rutile TiO2 (space group P42/mnm), Ga on Ti's site next to a vacancy of O, charge 0, spin 1/2, about C1 symmetry, nucleus: Ti with 6 O at 2.00 to 2.02 Å, with the most spin by r2SCAN on HSE06 geometries (remark: not checked against measurements; the defect's images may have set the spin's place) -> e²qQ/h of ⁴⁷Ti 20.2 MHz
tetragonal SrTiO3, Co_{Ti} center, charge 0, spin 1/2, about C1 symmetry, nucleus: Ti with 6 O at 1.89 to 2.04 Å, 3.89 Å from the atom with the most spin by HSE06 (remark: not checked against measurements; some of the distortion may be the host's own) -> e²qQ/h of ⁴⁷Ti 6.10 MHz, asymmetry parameter η 0.87
beta-Ga2O3 (space group C2/m), Ti on Ga's site next to interstitial O, charge 0, spin 1/2, on the Ga site with 6 O at a mean 2.00 Å, about C1 symmetry, nucleus: Ti with 7 O at 1.92 to 2.22 Å, part of the defect, 1.93 Å from the atom with the most spin by HSE06 (remark: not checked against measurements; this charge is never the stable one) -> e²qQ/h of ⁴⁷Ti 26.8 MHz, asymmetry parameter η 0.73